Computed values

crystal	symmetry	system	theory	result	expt.
Ta7C	C2/m	-	r2SCAN	ΔE_f -0.19 eV atom⁻¹	-
Na2CuSiO4	P42/m	-	r2SCAN+U	ρ_calc 3.39 g/cm³; formation energy ΔE_cp relative to the most competing phases 98 meV atom⁻¹	-
Fe2AlVO6	P1	-	r2SCAN+U	ΔE_f -2.29 eV atom⁻¹	-
GeWO4	C2/m	-	HSE06	calculated E_gap 1.10 eV	-
Sr4VO6	I4/mmm	-	HSE06	maximum on-site magnetic moment 0.75 μ_B; magnetic polarization J 0.07 T; min(E_non-FM) − E_FM 10 meV per magnetic atom	-
Nb2MoZn6	I4/mmm	-	r2SCAN	ρ_calc 8.38 g/cm³; formation energy ΔE_cp relative to the most competing phases 139 meV atom⁻¹; cohesive energy (E_coh) 3.08 eV atom⁻¹; density of states at the Fermi level 0.31 per eV per atom	-
Cu5O4F	P1	-	r2SCAN	ρ_calc 6.06 g/cm³; formation energy ΔE_cp relative to the most competing phases 33 meV atom⁻¹; cohesive energy (E_coh) 4.03 eV atom⁻¹	-
Ba2FeN2	I4/mmm	-	r2SCAN	ρ_calc 5.46 g/cm³; cohesive energy (E_coh) 4.18 eV atom⁻¹; density of states at the Fermi level 0.446 per eV per atom	-
Ni3TeO6-type Mn2FeWO6	-	-	PBE0	calculated smallest direct gap 3.04 eV; ρ_calc 6.50 g/cm³; formation energy ΔE_cp relative to the most competing phases 19 meV atom⁻¹	-
Mn2FeAl	Imm2	-	r2SCAN	B_0 105 GPa	-
InGa3O6	Pna21	-	r2SCAN	ΔE_f -2.01 eV atom⁻¹	-
SnGe	P21/m	(1 0 -1) slab	r2SCAN	electron work function 4.74 eV	-
Mn2Ga3	P4/m	-	r2SCAN	magnetic moment per atom 0.00 μB per atom	-
Tl5Si2	P21/c	-	r2SCAN	volume 27.3 Å³/atom	-
ScPtGe2As5	P3m1	-	r2SCAN+rVV10	calculated E_gap 0.00 eV	-
SiSeF8	P-1	-	r2SCAN+rVV10	calculated smallest direct gap 6.05 eV	-
Pd7Pt6Cu19	R-3m	-	r2SCAN	ρ_calc 12.33 g/cm³; formation energy ΔE_cp relative to the most competing phases 32 meV atom⁻¹; cohesive energy (E_coh) 4.39 eV atom⁻¹; density of states at the Fermi level 0.46 per eV per atom	-
Ni2Pd5Cu4Au	P-3m1	-	r2SCAN	ΔE_f -0.07 eV atom⁻¹	-
ZnNi2ZrO5	P3	-	r2SCAN+U	calculated smallest direct gap 3.59 eV	-
MgNbO3	R3c	-	r2SCAN	maximum on-site magnetic moment 0.50 μ_B; magnetic polarization J 0.21 T; magnitude of the spin polarization at the Fermi level 100 %; min(E_non-FM) − E_FM 47 meV per magnetic atom	-
Mg3Ta2N4	C2/m	-	r2SCAN	magnetic moment per atom 0.00 μB per atom	-
SrScZrN3	P2/c	-	r2SCAN	volume 13.4 Å³/atom	-
AlV(BO3)2	R-3	u: 8.2, double counting: following, bands: r2scan, kelvin: 600	r2SCAN+DMFT at 600 K with U = 8.2 eV	magnetic-ion share of the DMFT DOS at the gap edge where that share is smaller (0 if gapless or if a wide band sets the gap) 89 %	-
Na2CoSn5	I-42d	-	r2SCAN	maximum on-site magnetic moment 1.42 μ_B; magnetic polarization J 0.00 T; min(E_non-FM) − E_FM -12 meV per magnetic atom	-
LiCuIn2Te4	Pc	-	r2SCAN+rVV10	B_0 37 GPa	-
VB4	Pnnm	(2 0 1) slab	r2SCAN	surface energy 2.82 J/m^2	-
scheelite-type BaMoO4	I41/a	-	r2SCAN	ΔE_f -2.76 eV atom⁻¹	formation enthalpy -373.8 kcal/mol (298 K)
Cr2InC	P63/mmc	-	r2SCAN	modulus of rigidity (G) 84 GPa; modulus of elasticity in tension 204 GPa	-
SrMo6Se6	P-3	-	G₀W₀@HSE06	lowest direct HSE06+G0W0 bandgap 0.42 eV; G0W0 offset of the lowest direct gap above the band gap (HSE06 starting point) 0.04 eV	-
CaBe5P4	R3m	-	r2SCAN	magnetic moment per atom 0.00 μB per atom	-
Cs3Hg2SnBi	P21/m	-	r2SCAN	calculated E_gap 0.70 eV	-
CsGaTe2	C2/c	-	r2SCANh	volume 42.0 Å³/atom	-